Computed values

monoclinic AlTa$_2$W$_5$ (Pm) / HSE03 / theoretical energy gap: 0.00 eV
BeZnSnGeP₄ (Ama2) / HSE06 / theoretical energy gap: 0.71 eV